An In atom (neighbours O at 2.06, 2.11, 2.19 and 2.28 Å; H at 1.80 Å; nearest metal Ga at 3.23 Å; 1.8 Å from the defect) at an O vacancy holding one H (charge 0; as H on metal; the missing O was bonded to 4 In; nearest metals In at 2.2 Å, In at 2.3 Å, In at 2.6 Å, In at 2.7 Å and Ga at 3.6 Å) in a-InGaZnO₄ (low density, 5.53 g/cc) was studied in HSE06 on r²SCAN geometries (remark: a learned potential made the glass; this form is never the stable one in HSE06), where its net s spin on the atom (in its PAW sphere) equals 0.013 electrons, its net p spin on the atom (in its PAW sphere) equals 0.011 electrons and its net d spin on the atom (in its PAW sphere) equals 0.002 electrons.